Calculated properties

Formula & Symmetry & System & Method & Remark & Si-29 contact hyperfine constant [MHz] & ²⁹Si anisotropic hyperfine parameter b (with A∥ = a + 2b) [MHz] \\
\hline
sinoite (Si$_2$N$_2$O) & - & vacant oxygen site, charge -1, spin 1/2, about C1 symmetry, nucleus: Si with 3 N at 1.79 to 1.83 Å and 1 Si at 2.38 Å, 2.38 Å from the atom with the most spin & DD-PBE0 on HSE06 geometries & the isotropic part lacks core polarization & 0.73 & -17.7 \\
diamond cubic Si & Fd-3m & interstitial N next to interstitial O, charge 0, spin 1/2, about Cs symmetry, nucleus: Si with 4 Si at 2.34 to 2.36 Å, 3.78 Å from the atom with the most spin, mean of 2 alike & DD-PBE0 on HSE06 geometries & this charge is never the stable one; the isotropic part lacks core polarization & -23.1 & -3.47 \\
4H-SiC & P63mc & interstitial Si, 4H polytype, charge -1, spin 1/2, about C1 symmetry, nucleus: Si with 4 C at 1.82 to 1.91 Å and 1 Si at 2.48 Å, 2.48 Å from the atom with the most spin & PBEsol on HSE06 geometries & this charge is never the stable one; the isotropic part lacks core polarization & -17.7 & -0.67 \\
alpha-quartz SiO2 & P3221 & interstitial O next to interstitial O, charge +1, spin 1/2, about C2 symmetry, nucleus: Si with 4 O at 1.60 to 1.62 Å, 3.59 Å from the atom with the most spin, mean of 2 alike & hybrid DFT (HSE06) & the isotropic part lacks core polarization & 0.28 & -0.30 \\
β-Si$_3$N$_4$ & - & manganese-for-silicon substitution, charge +1, spin 1, about Cs symmetry, nucleus: Si with 4 N at 1.72 to 1.77 Å, 3.11 Å from the atom with the most spin, mean of 2 alike & r2SCAN on HSE06 geometries & the isotropic part lacks core polarization & -6.92 & -1.03 \\